Simulation summary

Mg3Pd4Si (I4/mmm) by DFT (r2SCAN) => C_abs/V of a small sphere in water (400–700 nm) 33 μm²/μm³, C_abs/V of a small sphere in water (700–1350 nm) 3.2 μm²/μm³
monoclinic C₂H₆ClCuN₇ (P2₁/c) by r2SCAN+rVV10 => pressure derivative of the band gap -5.9 meV/GPa, calculated slope of Eg versus the natural logarithm of volume 0.10 eV, calculated logarithmic volume derivative of the minimum direct bandgap 0.10 eV, volume scaling exponent of the magnetic moment 0.06, bulk modulus under hydrostatic loading 16.3 GPa
tetragonal Ti₂MoCu (P4/mmm) by DFT (r2SCAN) => cell volume per atom 15.1 A^3/atom
tetragonal ErCu₂Ge₂ (I4/mmm) by DFT (r2SCAN) => formation enthalpy -0.53 eV atom⁻¹
LiMgBr3 (C2/m) by r2SCAN+rVV10 => average QTAIM atomic volume of Li 3.9 Å3, average QTAIM atomic volume of Mg 5.9 Å3, average QTAIM atomic volume of Br 37.0 Å3
CrGeS3 (R-3) by r2SCAN+rVV10 shifted to the HSE06 gap => calculated energy difference ΔE (absorption onset minus band gap) 0.02 eV, direct-transition absorption onset at α = 10 × 10⁴ cm⁻¹ 2.71 eV, direct contribution to the absorption coefficient at 589 nm 0.00 per μm, η_max of an ideal 0.5 μm thick solar cell (direct transitions only) 12.1 %
cubic Rb₂CaVCl₆ (Fm3̄m) by hybrid DFT (HSE06) => max abs(m) in V atomic spheres 2.49 μB
monoclinic K₂Bi₂SnS₆ (C2/m) by r2SCAN+rVV10 => Bader partial charge averaged over K sites 0.82 e, Bader partial charge averaged over Bi sites 1.37 e, Bader partial charge averaged over Sn sites 1.71 e, Bader partial charge averaged over S sites -1.02 e
orthorhombic Fe₅Ge₃O₁₂ (Fdd2) by r2SCAN+U => minimum germanium–oxygen bond distance d_min 1.73 Å, minimum iron–oxygen bond distance d_min 1.96 Å
CaNi2H6 (P6/mmm) by DFT (r2SCAN) => EFG Vzz (Ca) 0.45 ×10²¹ V/m², ηQ(Ca) 0.00, magnitude of the Ca quadrupole coupling constant 0.445 MHz, position of the highest-frequency peak in the calcium NQR spectrum 0.095 MHz, EFG Vzz (Ni) 9.43 ×10²¹ V/m², ηQ(Ni) 0.00
tetragonal Ba₂Rh₂SnSi (P4mm) by r2SCAN+rVV10 => unscreened Drude plasma frequency ħω_p 2.34 eV, smallest principal value of unscreened ħω_p 1.50 eV, position of the lowest plasmon resonance 10.27 eV, plasmonic figure of merit −ε′/ε″ at 633 nm 0.01, solar absorptivity of the opaque material 53 %, T_vis of a 10 nm film 41 %
rhombohedral AgIn₄SbSe₈ (R3m) by r2SCAN+rVV10 => formation enthalpy -0.54 eV atom⁻¹